Computed values

PBEsol run on In3AlP2Sb2 (Amm2) finished: energy relative to the ordered Cmm2 structure = 5.258 meV/atom
HSE06 run on V2MoO8 (No. 1), P1 configuration (remark: doubtful: it includes the strain energy of another functional's geometry) finished: energy relative to the ordered Cmm2 structure = -6.774 meV/atom
vdW-DF3-opt2 run on Ga2In2P3As (No. 119) (remark: doubtful: it includes the strain energy of another functional's geometry) finished: energy relative to the ordered Cmm2 structure = 12.52 meV/atom
MACE-MPA-0 (machine-learned potential) run on Cu3VSe2Te2 (No. 35), P1 configuration finished: energy relative to the ordered Cmm2 structure = 0.000 meV/atom
PET-MAD-S 1.6 (machine-learned potential) run on In2Ga2PAs3 (No. 35), P1 ordering, 67% unlike pairs finished: energy relative to the ordered Cmm2 structure = 0.047 meV/atom